Computed values

Task: estimate the r2SCAN+rVV10 result for trigonal Hf3TeS5 (space group P31m).
Answer: lowest optical phonon frequency ω_opt(Γ) 58 cm⁻¹, highest zone-centre vibrational frequency including the LO shift 322 cm⁻¹, birefringence Δn at zero frequency 3.67 and ω_min of the polar optical modes 108 cm⁻¹

Q: What does r2SCAN+rVV10 give for triclinic InPSe2S2 (space group P-1)?
A: The magnetization M is 0.00 μB per atom.

Task: estimate the DFT (r2SCAN) result for the (102) surface of CaCo2Zn2 (space group I4/mmm).
Answer: specific surface energy 0.87 J/m^2

Q: What does DFT (r2SCAN) give for trigonal Ba2Ge3O8 (01-11) (space group P-3)?
A: The specific surface energy is 0.53 J/m^2.